Calculated properties

r2SCAN meta-GGA gives Ti2NbN (R-3m) an average Bader volume of Ti of 10.5 Å^3, an average Bader volume of Nb of 23.4 Å^3 and an average Bader volume of N of 11.0 Å^3.

r²SCAN+rVV10 predicts that monoclinic LaGaTe2 (P2_1/m) has an average Bader volume of La of 22.6 Å^3, an average Bader volume of Ga of 20.2 Å^3 and an average Bader volume of Te of 37.3 Å^3.

r2SCAN meta-GGA gives monoclinic Ce4CS3 (P2/c) an average Bader volume of Ce of 21.1 Å^3, an average Bader volume of C of 20.5 Å^3 and an average Bader volume of S of 27.1 Å^3.

r2SCAN meta-GGA predicts that orthorhombic Y2PdCuAl4 (Amm2) has an average Bader volume of Y of 16.0 Å^3, an average Bader volume of Pd of 31.2 Å^3, an average Bader volume of Cu of 24.4 Å^3 and an average Bader volume of Al of 15.1 Å^3.

r2SCAN meta-GGA predicts that cubic Mg3AgAu (Pm-3m) has an average Bader volume of Mg of 7.6 Å^3, an average Bader volume of Ag of 32.7 Å^3 and an average Bader volume of Au of 39.4 Å^3.

r2SCAN meta-GGA gives Sc2CoRh (P4/mmm) an average Bader volume of Sc of 10.4 Å^3, an average Bader volume of Co of 19.7 Å^3 and an average Bader volume of Rh of 23.9 Å^3.

r²SCAN+U gives rhombohedral Ra4AcMn3O12 (R-3m) an average Bader volume of Ra of 26.4 Å^3, an average Bader volume of Mn of 6.6 Å^3, an average Bader volume of Ac of 20.4 Å^3 and an average Bader volume of O of 13.6 Å^3.

r2SCAN meta-GGA gives tetragonal Mg4Ga15Al (P4/mmm) an average Bader volume of Mg of 6.3 Å^3, an average Bader volume of Ga of 21.0 Å^3 and an average Bader volume of Al of 13.9 Å^3.

r²SCAN+rVV10 predicts that tetragonal KNaIn2Cl8 (I-4) has an average Bader volume of K of 19.7 Å^3, an average Bader volume of Na of 10.3 Å^3, an average Bader volume of In of 15.8 Å^3 and an average Bader volume of Cl of 32.6 Å^3.

r²SCAN+rVV10 predicts that triclinic C26H32N10NiS2 (P-1) has an average Bader volume of Ni of 8.8 Å^3, an average Bader volume of C of 10.8 Å^3, an average Bader volume of N of 12.8 Å^3, an average Bader volume of H of 6.5 Å^3 and an average Bader volume of S of 34.3 Å^3.

r2SCAN meta-GGA gives EuCuP (P63/mmc) an average Bader volume of Eu of 19.1 Å^3, an average Bader volume of Cu of 15.6 Å^3 and an average Bader volume of P of 23.6 Å^3.

r2SCAN meta-GGA gives cubic Rh2CrGe (Fm-3m) an average Bader volume of Rh of 16.1 Å^3, an average Bader volume of Cr of 9.8 Å^3 and an average Bader volume of Ge of 13.0 Å^3.

r²SCAN+rVV10 gives monoclinic Ba2UCu2As4 (C2/m) an average Bader volume of Ba of 27.5 Å^3, an average Bader volume of U of 20.7 Å^3, an average Bader volume of Cu of 14.5 Å^3 and an average Bader volume of As of 29.5 Å^3.

r2SCAN meta-GGA gives tetragonal Y2MgRh3Ge4 (P-4m2) an average Bader volume of Y of 15.9 Å^3, an average Bader volume of Mg of 5.8 Å^3, an average Bader volume of Rh of 21.9 Å^3 and an average Bader volume of Ge of 19.7 Å^3.

r2SCAN meta-GGA gives rhombohedral Ti2V3Ru (R-3m) an average Bader volume of Ti of 11.4 Å^3, an average Bader volume of V of 14.2 Å^3 and an average Bader volume of Ru of 23.1 Å^3.

r2SCAN meta-GGA predicts that monoclinic lutetium oxyfluoride has an average Bader volume of Lu of 11.8 Å^3, an average Bader volume of O of 13.8 Å^3 and an average Bader volume of F of 14.2 Å^3.

r2SCAN meta-GGA gives orthorhombic Zr7As2P2 (Imm2) an average Bader volume of Zr of 17.1 Å^3, an average Bader volume of As of 24.9 Å^3 and an average Bader volume of P of 22.7 Å^3.

r2SCAN meta-GGA gives monoclinic Tl2Ag3(PO4)3 (C2/c) an average Bader volume of Tl of 15.0 Å^3, an average Bader volume of Ag of 18.5 Å^3, an average Bader volume of P of 2.8 Å^3 and an average Bader volume of O of 13.6 Å^3.

r²SCAN+rVV10 gives monoclinic Tl2TiBr2Cl4 (C2/m) an average Bader volume of Tl of 29.7 Å^3, an average Bader volume of Ti of 8.4 Å^3, an average Bader volume of Br of 31.7 Å^3 and an average Bader volume of Cl of 27.7 Å^3.

r2SCAN meta-GGA predicts that cubic UPuRuPd (F-43m) has an average Bader volume of U of 18.4 Å^3, an average Bader volume of Pu of 17.6 Å^3, an average Bader volume of Ru of 17.1 Å^3 and an average Bader volume of Pd of 16.4 Å^3.

r2SCAN meta-GGA gives monoclinic NbCoRu (C2/m) an average Bader volume of Nb of 12.9 Å^3, an average Bader volume of Co of 12.5 Å^3 and an average Bader volume of Ru of 16.7 Å^3.

r²SCAN+rVV10 gives triclinic C26H18F8N4O8 (P-1) an average Bader volume of C of 8.2 Å^3, an average Bader volume of H of 4.8 Å^3, an average Bader volume of O of 16.8 Å^3, an average Bader volume of N of 12.0 Å^3 and an average Bader volume of F of 14.4 Å^3.

r²SCAN+rVV10 predicts that Cs5TlI6 (C2/m) has an average Bader volume of Cs of 42.0 Å^3, an average Bader volume of Tl of 36.6 Å^3 and an average Bader volume of I of 61.9 Å^3.

r²SCAN+rVV10 predicts that monoclinic BaPb2Sn3Se6 (C2/m) has an average Bader volume of Ba of 27.0 Å^3, an average Bader volume of Pb of 26.3 Å^3, an average Bader volume of Sn of 24.7 Å^3 and an average Bader volume of Se of 33.1 Å^3.